Calculated properties

r2SCAN+rVV10 run on perovskite SrTiO3 with 1 Ba for Sr and 1 Zr for Ti in 8 formula units, one quasi-random cell, stress-free, space group R3 (remark: not checked against measurements) finished: fraction of O character at the top of the valence band = 0.98, fractional contribution of titanium to the conduction band edge = 0.91, fractional contribution of oxygen to the conduction band edge = 0.06
PBE0-D3(BJ)/SMD//B3LYP-D4 with no outer waters run on aqueous conversion of [TiCl(OH)2(H2O)3] (octahedral, doublet) to [TiCl(OH)2(H2O)2] (trigonal bipyramidal, doublet), balanced by liquid water (remark: not checked against measurements) finished: standard Gibbs energy difference (products − reactants) at 25 °C = -5.3 kJ/mol
r2SCAN with half a core hole run on amorphous InGaZnO4 cooled from the melt at 3 K/ps, random O atom, defect-free (remark: such values missed their lab check; a learned potential made the glass) finished: mean O K-edge onset energy of the 3 sites coordinated by 1 Ga and 3 Zn (at a cross section of 0.25 Mb, 1 eV broadening, aligned to the experimental ZnO peak) = 532.39 eV, mean O K-edge onset energy of the 5 sites coordinated by 2 In and 1 Ga (at a cross section of 0.25 Mb, 1 eV broadening, aligned to the experimental ZnO peak) = 531.68 eV, mean O K-edge NEXAFS onset of the 5 sites having 2 In, 1 Ga and 1 Zn as bonded neighbours (threshold of 0.25 Mb, spectra broadened by 1 eV and calibrated to the experimental peak of ZnO) = 532.11 eV, mean O K-edge onset energy of the 3 sites coordinated by 2 In and 2 Zn (at a cross section of 0.25 Mb, 1 eV broadening, aligned to the experimental ZnO peak) = 531.53 eV, mean O K-edge onset energy of the 3 sites coordinated by 3 In and 1 Zn (at a cross section of 0.25 Mb, 1 eV broadening, aligned to the experimental ZnO peak) = 531.44 eV
optB88-vdW//rev-vdW-DF2 run on H-transfer step from adsorbed CHCHCCCHCHCC to the Rh(100) surface, CHCHCCCHCHCC* → CCHCCCHCHCC* + H* (remark: the same calculation in rev-vdW-DF2 missed its lab check) finished: intrinsic activation energy of the surface step, from the adsorbed reactant = 0.78 eV
ωB97X-D3(BJ) run on the gas-phase protolysis Pt(CH3)2(CO)2 + CH3OH → Pt(CH3O)(CH3)(CO)2 + CH4 finished: new Pt–O bond length in the first product = 1.97 Å, Mayer bond index for the Pt-O bond formed in the first product = 0.71, q_Pt (Hirshfeld, product 1) = 0.33 e, length of the newly formed H–C bond in the second product = 1.10 Å, Mayer bond order between the newly bonded H and C atoms in the second product = 1.00
RPBE//rev-vdW-DF2 run on elementary step PH2* + * → PH* + H* on NiAl(100) with Al termination (remark: not checked against measurements) finished: ΔEr (each adsorbed species calculated separately) = -0.79 eV
r2SCAN ΔSCF on r2SCAN+rVV10 geometries run on O(2×1)/W(110) with threefold-hollow adsorption at θ_O = 0.5, surface O atom (bonded to 3 W, and to Si of the adsorbate; 0.3 Å above the adsorbate-free surface's top heavy atom) beside the adsorbed product of the step SiMe3(NMe2) → SiMe3* + NMe2*, coverage 0.88 per nm² (remark: its lab check passed, but had no case like this; the product may have lower forms) finished: binding energy of the O 1s photoemission line (zero at the Fermi level, calibrated using one measured line) = 531.73 eV
r2SCAN+rVV10//rev-vdW-DF2 run on the reaction CH3CH2I* → CH2CH2I* + H* on Ir(111) precovered with 2.9 PF3 per nm², 1.03 nm² cell (remark: the same calculation in rev-vdW-DF2 missed its lab check on clean surfaces' barriers) finished: intrinsic activation energy of the surface step, from the adsorbed reactant = 0.95 eV, reverse Ea relative to isolated adsorbed products = 1.03 eV, coverage-induced shift of the transition-state energy from its clean-surface value, both relative to the gas phase = 0.73 eV